{"compound": "monoclinic (P21/c) Hf0.5Zr0.5O2 with Sc on 3.12% of the cation sites and P on 3.12% of the cation sites", "system": "stress-free, one quasi-random Hf15Zr15ScPO64 cell", "method": "DFT-LDA", "remark": "not checked against measurements", "energy relative to the polar Pca21 phase [meV per formula unit]": -34.3}
{"compound": "gas-phase protolysis Pt(MeCp)(CH3)Cl2 + HCl → Pt(MeCp)Cl3 + CH4", "method": "PW6B95-D3(BJ)//ωB97X-D3(BJ)", "remark": "the same calculation in ωB97M-V missed its lab check on activation energies", "transition-state enthalpy at 298 K (relative to the separated reactants, singlet path, step 2 of 2) [kJ/mol]": 140.9}
{"compound": "zinc-blende ZnTe", "system": "H_i, charge +1, C3v symmetry, atom: the defect's H, with 1 Te and 1 Zn as neighbours", "method": "r2SCAN meta-GGA", "single-atom (Einstein) wavenumber (stiffest axis, with all other atoms held) [cm-1]": 1934, "single-atom (Einstein) wavenumber (middle axis, with all other atoms held) [cm-1]": 314, "single-atom (Einstein) wavenumber (softest axis, with all other atoms held) [cm-1]": 310}
{"compound": "amorphous GeS2", "system": "reaction S-S + NH3 → S-NH2 + H-S of one molecule with one S-S bond, at one 2.06 Å bond picked as typical, with the attacked S bonded to 2 S, and the leaving S to 1 S and 1 Ge at an angle of 96° to the bond", "method": "r2SCAN on r2SCAN+rVV10 geometries", "remark": "barely checked against measurements; a learned potential made the glass; probably about 0.2 eV too low, to judge by coupled cluster on molecules", "transition-state energy (relative to the free gas and the empty glass) [eV]": 1.54, "activation barrier (from the molecule's lowest state beside the bond) [eV]": 1.76}
{"compound": "clean Pt(111)", "system": "ordered monolayer of the carboxylic acid C12H24O2 (R-COOH → RCOO* + ½ H2, R = undecyl), 5 molecules/nm², 1 per cell", "method": "rev-vdW-DF2", "number of gauche bonds in the tails [per cell]": 0, "mean number of bonds to the surface [per molecule]": 2, "mean bond length from the molecule's O to the surface's Pt [Å]": 2.12}
{"compound": "glassy HfAl2O5", "system": "reaction Hf-O + H2 → Hf-H + H-O of one molecule with one Hf-O bond, one Hf–O bond (2.09 Å, chosen for a low saddle-point energy), Hf under attack 6-fold coordinated by O, leaving O shared by 2 Al and 1 Hf at 99° and 111° to the bond", "method": "PBE0-D3(BJ) on r2SCAN+rVV10 geometries", "remark": "barely checked against measurements; a learned potential made the glass; other bonds change too; probably about 0.2 eV too low, to judge by coupled cluster on molecules; the search is unsure in glasses with a metal; includes the molecule's move from another atom, where it may react more easily; the attacked bond doesn't fully break", "activation barrier (from the molecule's lowest state beside the bond) [eV]": 0.54}
{"compound": "monolayer TiOF2 (NbOI2 type)", "system": "zero polar displacement, clamped to the polar-phase cell", "method": "DFT-LDA", "remark": "not checked against measurements; the polar form is unstable", "energy relative to the polar form [meV per 8-atom cell]": 119.32}
{"compound": "VSi2", "space_group": "P6222", "system": "B trapped at a vacancy of V, B next to 4 Si and 3 V", "method": "r2SCAN meta-GGA", "remark": "not checked against measurements", "binding energy of interstitial B to the vacancy (positive if they attract, without zero-point energy) [eV]": 0.46, "binding energy of interstitial B to the vacancy (positive if they attract, with zero-point energy) [eV]": 0.45}
{"compound": "NH2* + O* → NH* + OH* step on the (0001) surface of Ti5Si3 with mixed Si/Ti termination", "method": "harmonic transition-state theory on optB88-vdW//rev-vdW-DF2", "remark": "the same calculation in rev-vdW-DF2 missed its lab check on barriers; the program warned about an electronic state; a much lower path may exist", "log10 of the backward rate constant in s⁻¹ (300 °C, per site at unit coverages)": -4.2}
{"compound": "Al3InP4", "space_group": "No. 215", "system": "Ti_In, alloy with an ordered atomic arrangement", "method": "HSE06 hybrid DFT", "remark": "this method missed its lab check on levels", "zero phonon line (electron capture at charge +1) [eV]": 1.52, "relaxation energy (electron capture at charge +1) [eV]": 0.21, "mean phonon energy (electron capture at charge +1) [meV]": 46, "lower bound on the Huang Rhys factor (electron capture at charge +1)": 4.5, "classical barrier to nonradiative capture (electron capture at charge +1) [eV]": 2.07, "emission peak if radiative (electron capture at charge +1) [eV]": 1.31}
{"compound": "zinc-blende GaP", "system": "Si_P, charge -1, atom: P with 4 Ga at 2.34 to 2.37 Å, 3.9 Å from the defect", "method": "PBEsol ΔSCF on r2SCAN geometries", "remark": "such values missed their lab check, which had only other elements; one k-point can split like atoms by about 0.3 eV", "core-level P 2p binding-energy shift (relative to the perfect crystal) [eV]": -0.32}
{"compound": "otherwise H-terminated Ge(001)-(2×1)", "system": "reaction Si2H5* + H* → SiH2* + SiH4(g) (elimination from an adsorbed fragment; the group's SiH3 leaves with the other site's H, and its Si atom bonds to that site) at the two atoms of one dimer (Ge-Si2H5 and Ge-H), periodic surface cell, 2.56 nm²", "method": "RPBE//r2SCAN+rVV10", "remark": "not checked against measurements; a lower path may exist; a spin crossing wasn't calculated", "activation barrier (largest rise from a minimum to a saddle) [eV]": 2.17, "reverse barrier (largest rise from a minimum to a saddle) [eV]": 1.07}